{"formula": "Hg2HfF8", "sg": "I-42m", "xc": "r²SCAN", "ΔEf [eV/atom]": -2.7}
{"formula": "triclinic N2S3As2F12", "sg": "#1", "xc": "r²SCAN+D4", "atomic volume [Å³ per atom]": 14}
{"formula": "orthorhombic CoRbS2", "sg": "#63", "case": "double counting: following, kelvin: 600", "xc": "PBEsol+DMFT at 600 K, paramagnetic", "PM-state E_gap (DMFT) [eV]": 0.0, "DMFT mass enhancement": 2.4, "γ_DMFT per f.u. [mJ/(mol K²)]": 29.7, "largest dynamically screened local magnetic moment along a single axis in the paramagnetic phase (DMFT) [μ_B]": 1.3, "largest instantaneous local magnetic moment along one axis from DMFT [μ_B]": 2.04}
{"formula": "tetragonal AgNaF4", "sg": "#140", "xc": "r²SCAN", "average voltage vs. Li down to 1.5 V [V]": 4.53, "gravimetric Li capacity (1.5 V lower cut-off) [mAh/g]": 389, "volume change on Li uptake down to 1.5 V [%]": 13}